Computed values

Cu1 O2 Sr1 (Cmcm), at 5 GPa
functional: r2SCAN meta-GGA
d$_{max}$ from Sr to its first coordination shell: 2.614 Å
ΔV/V: -4.861 %

Pd1 Sn1 (P6$_{3}$/mmc)
functional: HSE06 hybrid DFT
electronic density of states near the Fermi level (within about 0.2 eV): 0.365 states/eV per atom
mean Fermi speed: 10.64 10⁵ m/s

Ag2 Ba1 S2 Se1 Sr1 (Cm)
functional: HSE06 hybrid DFT
remark: doubtful: it includes the strain energy of another functional's geometry
mixing enthalpy with respect to C2/m Ba$_{2}$Ag$_{2}$S$_{2}$Se and C2/m Sr$_{2}$Ag$_{2}$S$_{2}$Se: 4.482 meV atom⁻¹

CsLiZrF6 (P312)
functional: HSE06 hybrid DFT
formation energy per atom: -3.58 eV per atom

F6 Ga1 Ge1 Tl1 (P3)
functional: r2SCAN meta-GGA
elastic tensor component C$_{33}$: 14.07 GPa
elastic tensor component C$_{44}$: 10.54 GPa
Poisson's ratio ν$_{H}$ in the Hill approximation: 0.271
longitudinal wave velocity of the polycrystalline aggregate: 2.675 km s⁻¹
shear sound speed (polycrystalline): 1.498 km s⁻¹
Debye temperature derived from elastic moduli: 194.1 K

F6 K2 Lu1 Na1 (I4/m)
functional: DFT (PBEsol)
V/N: 16.0 Å³ per atom

hexagonal cesium magnesium chloride (P6$_{3}$/mmc)
functional: r2SCAN meta-GGA
V/N: 28.3 Å³ per atom

Bi1 In2 Sb1 Te6 (Cm), +4.5% shear strain between [100] and [010]
functional: r2SCAN+D3(BJ)+SOC
remark: doubtful: the k-mesh, or the interpolation on it, may be too coarse
electronic density of states near the Fermi level (within about 0.2 eV): 0.087 states/eV per atom